Simulation summary

formula & system & method & remark & result \\
\hline
a free-standing (-111) film of 6 cation layers cut from monoclinic (P21/c) ZrO2 & with 2 H2O taken up on each face, doped with 2 N for O and 1 O vacancy per 44 Å² cell, dopants in the second cation layer & r2SCAN+rVV10 & not checked against measurements & E_sol (NH3 in, H2O out) 3.212 eV per N \\
substrate-free Hf0.5Zr0.5O2 film 6 cation layers thick, cut parallel to the (111) plane of the monoclinic P21/c crystal & Hf and Zr in alternate planes, bare, doped with 2 N for O and 1 O vacancy per 49 Å² cell, dopants in the outermost cation layer & r2SCAN+rVV10 & not checked against measurements & E_sol (NH3 in, H2O out) 2.725 eV per N; ΔE_vac(doped) − ΔE_vac(undoped) with ΔE_vac taken as dopant-side face minus far face -0.77 eV \\